Computed values

formula, system, theory, remark, result
"TiO2:Ga,Sb (rutile, 1 Ga_Ti + 1 Sb_Ti in 16 f.u.)", "lowest-energy configuration found, zero stress, space group Fmm2", PBEsol, not checked against measurements; its symmetry isn't settled, lowest zone-center optical phonon frequency of the 48-atom cell without LO-TO splitting 16 cm-1; highest zone-centre optical phonon frequency in the 48-atom cell without LO-TO splitting 791 cm-1
Ruddlesden-Popper Sr5Ti4O13 with 1 Pb for Sr in 2 formula units, "stress-free, space group P1", PBEsol, not checked against measurements, lowest zone-center optical phonon frequency of the 44-atom cell without LO-TO splitting 36 cm-1; highest zone-centre optical phonon frequency in the 44-atom cell without LO-TO splitting 816 cm-1